HfScAl in P63/mmc was studied in DFT (PBEsol), where its formation energy equals -0.23 eV per atom.
Within HSE06 hybrid DFT, SiPd₂ in I4/mmm, tetragonal is found to have a computed band gap of 0.00 eV. When SiPd2 (P-62m) is measured, the band gap is 0 eV (a metal, no gap).
Within SevenNet-0 (machine-learned potential), RhMgF₆ in P3, trigonal is found to have a bulk modulus of 21 GPa.
Cu₅PdP in P4/mmm, tetragonal was studied in r2SCAN meta-GGA, where its density equals 8.373 g/cm³, its mean distance to the nearest neighbour equals 2.404 Å, its lattice constant a equals 3.805 Å, its lattice constant c equals 6.235 Å and its mean distance from the Pd site to its 12 nearest neighbours equals 2.636 Å.